Formula & Space group & Functional & Calculated least direct gap [eV] \\
\hline
Al$_2$TeSe$_4$ & I4/m & DFT-HSE06 & 2.58 \\